DFT results

Compound; Space group; System; Theory; Remark; Result
B_i in amorphous Ni₅₀Ta₅₀; -; relaxed from the largest voids, site-averaged; DFT-r2SCAN; a learned potential made the glass; "q_Bader(B) at the energy minimum -1.07 e; atomic volume of B at its relaxed site from Bader analysis 9.8 Å³; magnetic moment on B at its relaxed site 0 μB; d_min(B–X) at rest, X = any neighbouring atom 2.04 Å"
reaction Al(N(CH3)2)(C2H5)* → Al(N(CH3)2)* + C2H5* on Al-terminated D023-ZrAl3(110); -; -; RPBE//rev-vdW-DF2; -; barrier height from the adsorbed reactant to the transition state 0.74 eV
amorphous mixed oxide of indium, gallium and zinc in the atomic proportions 2:1:3; -; "Zn atom (bonded to 4 O; 2.77 Å from the defect) at an O vacancy holding one H (charge +1; as H on metal; the missing O was bonded to 3 In and 1 Zn; nearest metals In at 2.0 Å, In at 2.1 Å, Zn at 2.5 Å, In at 2.6 Å and Zn at 3.2 Å)"; DFT-r2SCAN; "not checked against measurements; a learned potential made the glass; without the cell's charged background, about 0.2 eV higher per unit of positive charge; with the core hole its sign may differ"; "initial-state Zn 1s binding energy relative to the average for zinc in the defect-free film 0.29 eV; initial-state Zn 1s core-level shift (CLS) from the same atom's binding energy in the pristine structure 0.03 eV"
wurtzite AlN; P63mc; Be on Al's site next to a vacancy of N, charge +2, atom: N with 1 Be at 1.70 Å and 3 Al at 1.87 to 1.90 Å, 1.7 Å from the defect; PBEsol ΔSCF on r2SCAN geometries; such values missed their lab check; N 1s core-electron binding energy shift (ΔCEBE) relative to the pristine lattice 0.64 eV
fully OH-capped Si(111) (1:1 ratio of OH to top-layer Si); -; etch step (*Si)3Si(OH) + HF(g) + H2O(g) → (*Si)3SiF + H2O(g) + H2O(g) (HF replacing OH, with H2O as the proton's relay), A_cell = 1.15 nm²; HSE06-D3(BJ)//r2SCAN+rVV10 with a ωB97M-V cluster correction; "r2SCAN+rVV10 missed its lab check on barriers; a higher saddle may lie on the way"; "ΔE‡ relative to the adsorbed reactants 0.91 eV; transition-state energy relative to the separated reactants -0.62 eV; transition-state energy relative to the adsorbed products 0.78 eV; largest forward energy span between any two states of the reaction profile, including desorption 1.23 eV"
cubic BeSe (beryllium selenide); F4̄3m; (100) surface plane, 18.1 Å thick slab, stepped cut, 5.17 × 5.17 Å surface cell; DFT-r2SCAN; "may depend on the slab's thickness; may be a surface state"; ionization potential (IP) of the highest occupied state 6.00 eV
gaseous VCl3(OSiMe3); -; name: trichloro(trimethylsiloxo)vanadium; ωB97X-D3(BJ); -; energy of zero-point vibrations 3.290 eV
CH3 adsorbed on Al-terminated RuAl(100) precovered with 6.5 CH3 per nm²; -; 1.07 nm² cell; rev-vdW-DF2; the layer rearranges into a higher form than its reference, and a lower one may exist; "shortest C–Al bond length between adsorbate and surface 1.99 Å; intra-adsorbate C–H bond length 1.10 Å"
α-quartz silica; -; Mg replacing Si paired with Mg replacing Si (Mg_{Si}–Mg_{Si}), charge -1, spin 1/2, about C1 symmetry, nucleus: O with 1 O at 1.32 Å and 1 Si at 1.70 Å, 1.32 Å from the atom with the most spin; DFT-HSE06; -; "¹⁷O A-tensor eigenvalue of smallest magnitude 19.4 MHz; ¹⁷O A-tensor eigenvalue of intermediate magnitude 23.8 MHz; oxygen-17 hyperfine interaction tensor eigenvalue farthest from zero -128 MHz; core correction A_1c to the ¹⁷O Fermi-contact hyperfine coupling 38.7 MHz"
Mo((CH₃)₃CN)2(N(CH₃)₂)2* → Mo((CH₃)₃CN)2(N(CH₃)₂)* + N(CH₃)₂* on Mo(321) at an B precoverage of 16.2 nm⁻²; -; slab cell with a surface area of 1.67 nm²; rev-vdW-DF2; -; "breaking Mo-N bond distance at the TS 2.73 Å; absolute value of the transition-state imaginary frequency, frozen slab 178 cm⁻¹; total net Bader charge of the adsorbed species in the TS geometry -1.21 e; zero-point energy correction to the forward activation energy -0.03 eV"
Ir_i in amorphous TiO₂; -; energetically preferred site of each cell, arithmetic mean over cells; PBEsol on r2SCAN geometries; "not checked against measurements; a learned potential made the glass"; (+1/+3) charge transition level above the VBM 1.80 eV
amorphous indium gallium oxide with an atomic In:Ga ratio of 1:2; -; O atom (bonded to 3 Ga at 1.86 to 2.00 Å), quenched, defect-free, sample ID 5; LAK on r2SCAN geometries; "such values missed their lab check; a learned potential made the glass"; ¹⁷O QCC (C_Q) 3.91 MHz